DFT results

Ru2Si [Pnma], free-standing 0.79 nm diameter [010] nanowire, 15 atoms per repeat, as Ru10Si5 by RPBE on rescaled r2SCAN geometries (remark: this method missed its lab check on elements' work functions) -> work function 4.35 eV
Ru [P63/mmc], free-standing 0.68 nm thick (11-20) film, 5 atomic layers, with 5 O atoms/nm² adsorbed in an ordered layer on the top face by RPBE on rescaled r2SCAN geometries (remark: this method missed its lab check on elements' work functions) -> work function (mean of the top and bottom faces) 4.43 eV
Al3Ti [I4/mmm], free-standing 0.91 nm thick (112) film, D022 structure, 4 atomic layers by PBEsol on rescaled r2SCAN geometries (remark: this method missed its lab check on elements' work functions) -> work function 4.24 eV
Al-terminated NiAl(100) with an adlayer of OH, slab area 1.0 × 10⁻¹⁴ cm² per cell by rev-vdW-DF2 -> work function (8.0 per nm²) 2.99 eV, mean Bader charge per adsorbate (8.0 per nm²) -0.91 e, work function (10.0 per nm²) 3.84 eV, mean Bader charge per adsorbate (10.0 per nm²) -0.87 e, work function (12.1 per nm²) 3.66 eV, mean Bader charge per adsorbate (12.1 per nm²) -0.87 e
PtAl2 [Fm-3m], free-standing 2.29 nm thick (110) film, 11 atomic layers by PBEsol on rescaled r2SCAN geometries (remark: this method missed its lab check on elements' work functions) -> work function 4.58 eV
zirconium disilicide [Cmcm, no. 63], unsupported Ø 0.93 nm nanowire with [001] axial orientation, made, wire stoichiometry Zr5Si10, 15 atoms in the 1D unit cell by r2SCAN meta-GGA (remark: this method missed its lab check on elements' work functions; partly reconstructed from the ideal cut; magnetic here, unlike the bulk, perhaps spuriously) -> work function 4.05 eV
Ti [P63/mmc], free-standing 1.27 nm thick (10-10) film, 10 atomic layers, both faces Ti-terminated and cut 0.85 Å above the next layer by PBEsol on rescaled r2SCAN geometries (remark: this method missed its lab check on elements' work functions) -> work function 3.97 eV
copper dialuminide [I4/mcm, no. 140], freestanding 1.1-nm-thick (100)-oriented thin film, 11 atomic planes, both surfaces truncated at the Al plane 1.09 Å above the next Al plane, ordered array of 3.5 H adatoms per nm² on the upper surface by PBEsol on rescaled r2SCAN geometries (remark: this method missed its lab check on elements' work functions; partly reconstructed from the ideal cut) -> work function (mean of the top and bottom faces) 4.58 eV
AlSc [Pm-3m, no. 221], unsupported Ø 1.26 nm nanowire with [111] axial orientation, made, wire stoichiometry Al19Sc19, 38 atoms in the 1D unit cell by PBEsol on rescaled r2SCAN geometries (remark: this method missed its lab check on elements' work functions; partly reconstructed from the ideal cut) -> work function 3.54 eV
O/D0_23-ZrAl3(110) (Al-terminated), with O as atoms, slab area 1.47 × 10⁻¹⁴ cm² per cell by rev-vdW-DF2 (remark: the surface itself rearranges) -> work function (21.1 per nm²) 5.27 eV, work function (21.8 per nm²) 5.06 eV, mean Bader charge per adsorbate (21.8 per nm²) -1.63 e
tantalum nitride [P-6m2, no. 187], freestanding 1.3-nm-thick (0001)-oriented thin film, 9 atomic planes, Ta termination on each side, ordered Cl adsorption on the top surface at 6.7 atoms nm⁻² by PBEsol on rescaled r2SCAN geometries (remark: this method missed its lab check on elements' work functions) -> work function (mean of the top and bottom faces) 4.62 eV
a rearranged form of bare C54-TiSi2(001), after adsorbing 23.0 O per nm², 1.57 nm² cell by rev-vdW-DF2//r2SCAN+rVV10 (remark: a rebuilt layer, which a real surface needn't reach) -> work function 4.82 eV, change in work function from the unmodified surface 0.23 eV
titanium nitride [Fm-3m, no. 225], freestanding 1.06-nm-thick (100)-oriented thin film, 5 atomic layers thick, top surface covered by an ordered nitrogen overlayer at 5.6 atoms nm⁻² by r2SCAN meta-GGA (remark: this method missed its lab check on elements' work functions; the adsorbed layer is unstable against desorbing as molecules) -> work function (mean of the top and bottom faces) 3.64 eV
initially bare W(110), after adsorbing 14.2 Br per nm², 0.85 nm² cell by rev-vdW-DF2//r2SCAN+rVV10 (remark: a rebuilt layer, which a real surface needn't reach; r2SCAN+rVV10 missed its lab check on level shifts) -> work function 5.19 eV, change in work function from the unmodified surface 0.19 eV
initially unpassivated ZrN(100) with chlorine adsorbed to an areal density of 19.1 atoms/nm², periodic surface cell, 0.84 nm² in area by RPBE//r2SCAN+rVV10 (remark: a rebuilt layer, which a real surface needn't reach; its electronic state is in doubt; the slab may be too thin) -> work function 4.32 eV, change in work function from the unmodified surface 2.19 eV
initially unpassivated RuAl(110) with chlorine adsorbed to an areal density of 16.0 atoms/nm², periodic surface cell, 1.00 nm² in area by RPBE//r2SCAN+rVV10 (remark: a rebuilt layer, which a real surface needn't reach; r2SCAN+rVV10 missed its lab check on level shifts; r2SCAN+rVV10's magnetism here may be an artefact) -> work function 5.82 eV, change in work function from the unmodified surface 1.24 eV